When IrTe6F3 (R-3c, no. 167) is calculated with r²SCAN+rVV10, the volume is 26 Å³ per atom.
We ran r²SCAN+rVV10 on Mo5Te7Se3 (Cm, no. 8) and found that its volume is 24 Å³ per atom.
We ran r²SCAN+U+rVV10 on Co4O5 (P-1, no. 2) and found that its volume is 11 Å³ per atom.
When Rb2Mn2O3(SeO4)2 (R3) is calculated with r²SCAN+U, the volume is 16 Å³ per atom.